First-principles data

ScTi3Cl8 (P2) by r2SCAN+U+rVV10 => net spin moment 0.00 μB/atom
AsOF (P31) by r²SCAN => net spin moment 0.00 μB/atom
Pb4Te3Se (R3m) by r2SCAN+rVV10 => crystal density 8.02 g cm⁻³, decomposition energy (negative if stable) 20 meV per atom, E_coh 3.34 eV/atom
Sm3CSb (Pm-3m) by GGA-PBEsol => V/N 24.0 Å^3/atom